| Compound | Space group | Theory | Remark | Result | lab value |
|---|---|---|---|---|---|
| AgYS2 | P-42_1m | HSE | - | electronic permittivity 6.41; refractive index 2.53; birefringence 0.126; reflectance below the gap 0.188; electronic polarisability 13.5 Å³ per formula unit | - |
| TiPbO3 | R-3c | HSE | - | electronic permittivity 6.83; refractive index 2.61; birefringence 0.006; reflectance below the gap 0.199; electronic polarisability 9.60 Å³ per formula unit | TiPbO3 (P4mm): electronic permittivity = 7 (300 K); TiPbO3 (tetragonal, P4mm): refractive index = 2.75 (at 589 nm) |
| Ti4Cr2Ba2O13 | C2/m | r²SCAN+U and HSE06 | - | electronic permittivity 4.52; ionic permittivity 17.5; refractive index 2.13; birefringence 0.168; reflectance below the gap 0.130; electronic polarisability 34.1 Å³ per formula unit | - |
| CrO3 | Ama2 | HSE | - | electronic permittivity 3.78; refractive index 1.94; birefringence 0.383; reflectance below the gap 0.103; electronic polarisability 6.30 Å³ per formula unit | CrO3 (Ama2): refractive index = 1.874 (film, at 564 nm) |
| Se2S | P1 | HSE | - | electronic permittivity 5.47; refractive index 2.34; birefringence 0.710; reflectance below the gap 0.161; electronic polarisability 12.6 Å³ per formula unit | - |
| Tl6SCl4 | P4/mnc | r²SCAN and r²SCAN+rVV10 | - | electronic permittivity 6.17; ionic permittivity 17.1; refractive index 2.48; birefringence 0.152; reflectance below the gap 0.182; electronic polarisability 47.8 Å³ per formula unit | - |
| MnCsI3 | P6_3/mmc | HSE | - | electronic permittivity 3.78; refractive index 1.94; birefringence 0.049; reflectance below the gap 0.103; electronic polarisability 22.8 Å³ per formula unit | - |
| Rb2PtS2 | Immm | r²SCAN and r²SCAN+rVV10 | - | electronic permittivity 4.98; ionic permittivity 2.86; refractive index 2.23; birefringence 0.784; reflectance below the gap 0.145; electronic polarisability 17.5 Å³ per formula unit | - |
| Ag6SiO8Se | I4_1/amd | HSE | - | electronic permittivity 4.33; refractive index 2.08; birefringence 0.018; reflectance below the gap 0.123; electronic polarisability 28.1 Å³ per formula unit | - |
| BaCu3V2O10H2 | C2/m | r²SCAN and HSE06 | has imaginary modes | electronic permittivity 3.88; refractive index 1.97; birefringence 0.060; reflectance below the gap 0.107; electronic polarisability 24.5 Å³ per formula unit; highest polar longitudinal frequency 2850 cm-1 | BaCu3V2O10H2 (vesignieite, C2/c): refractive index = 2.133 (at 589 nm, greatest principal value) |
| Cs2CuNbSe4 | Fddd | HSE | - | electronic permittivity 4.43; refractive index 2.10; birefringence 0.332; reflectance below the gap 0.126; electronic polarisability 33.5 Å³ per formula unit | - |
| FeNiAgF6 | P-31c | HSE | - | electronic permittivity 2.49; refractive index 1.58; birefringence 0.056; reflectance below the gap 0.050; electronic polarisability 9.72 Å³ per formula unit | - |
| Ta2BaO6 | Pbam | r²SCAN | - | electronic permittivity 4.51; ionic permittivity 37.4; refractive index 2.12; birefringence 0.185; reflectance below the gap 0.129; electronic polarisability 16.0 Å³ per formula unit | - |
| IrF4 | Fdd2 | r²SCAN and HSE06 | - | electronic permittivity 2.96; ionic permittivity 1.50; refractive index 1.72; birefringence 0.153; reflectance below the gap 0.070; electronic polarisability 6.04 Å³ per formula unit | - |
| Ca6Te5 | C2/m | r²SCAN and r²SCAN+rVV10 | - | electronic permittivity 8.30; ionic permittivity 5.81; refractive index 2.88; birefringence 0.038; reflectance below the gap 0.235; electronic polarisability 62.8 Å³ per formula unit | - |
| Ga2Mg2Se2S3 | P-3m1 | r²SCAN and r²SCAN+rVV10 | - | electronic permittivity 5.60; ionic permittivity 4.55; refractive index 2.37; birefringence 0.089; reflectance below the gap 0.165; electronic polarisability 27.7 Å³ per formula unit | - |
| LaSr3P3 | P2_13 | HSE | - | electronic permittivity 8.37; refractive index 2.89; birefringence 0.000; reflectance below the gap 0.236; electronic polarisability 32.8 Å³ per formula unit | - |
| GaAl3O6 | P-1 | HSE | - | electronic permittivity 3.09; refractive index 1.76; birefringence 0.019; reflectance below the gap 0.076; electronic polarisability 9.41 Å³ per formula unit | - |
| OsNa5O6 | C2/m | PBEsol+U | - | electronic permittivity 8.90; ionic permittivity 9.29; refractive index 2.98; birefringence 1.605; reflectance below the gap 0.248; electronic polarisability 24.8 Å³ per formula unit | - |
| MoGaCa2O6 | P2_1/c | HSE | - | electronic permittivity 4.60; refractive index 2.15; birefringence 0.036; reflectance below the gap 0.133; electronic polarisability 14.8 Å³ per formula unit | - |
| RuSrO4 | I4_1/amd | r²SCAN and HSE06 | - | electronic permittivity 3.27; ionic permittivity 5.97; refractive index 1.81; birefringence 0.128; reflectance below the gap 0.083; electronic polarisability 10.2 Å³ per formula unit | - |
| Sn3SrSe4 | Pm | r²SCAN and r²SCAN+rVV10 | - | electronic permittivity 13.3; ionic permittivity 21.8; refractive index 3.65; birefringence 0.507; reflectance below the gap 0.325; electronic polarisability 42.6 Å³ per formula unit | - |
| InScBi2O6 | R3 | HSE | - | electronic permittivity 5.04; refractive index 2.25; birefringence 0.062; reflectance below the gap 0.147; electronic polarisability 19.4 Å³ per formula unit | - |
| AgCaF5 | P-1 | HSE | - | electronic permittivity 2.63; refractive index 1.62; birefringence 0.134; reflectance below the gap 0.056; electronic polarisability 9.54 Å³ per formula unit | - |